* LiNaS2 (space group P6_3/mmc, No. 194): GGA-PBE electron effective mass m* 0.38 m0
* FeCuCa2O4 (space group P4/mmm, No. 123): HSE maximum local spin moment 3.556 μB
* LiCH3O3 (space group Pna2_1, No. 33), under 2 GPa pressure: r2SCAN+D3(BJ) V/N 9 Å³ per atom
* In3Ni (space group P6_3/mmc, No. 194): r²SCAN ΔHf 0.1 eV/atom
* Sr2HfPbO6 (space group Fm-3m): MACE-MPA-0 (machine-learned potential) G_VRH 74.54 GPa, isotropic Young's modulus in the Voigt–Reuss–Hill (VRH) scheme 190.6 GPa, elastic constant C11 271.3 GPa, elastic constant C12 79.66 GPa, elastic constant C44 62.97 GPa, Poisson's ratio (Voigt–Reuss–Hill average) 0.279
* HfZrSr2O6 (space group P4mm, No. 99): SevenNet-0 (machine-learned potential) elastic constant C44 48.48 GPa, Poisson's ratio (Voigt–Reuss–Hill average) 0.295, aggregate compressional wave velocity VP 6.273 km/s, transverse sound velocity vt of the polycrystalline aggregate 3.380 km/s, ΘD (elastic) 460.1 K
* Sn2K2AsSb (space group P3m1, No. 156), [1-100] axis strained uniaxially by +1%: GLLB-SC calculated band gap Eg 0.6 eV
* Zn4SeTe3 (space group P4mm, No. 99): rev-vdW-DF2 hole conductivity effective mass (directional harmonic mean) 0.260 m0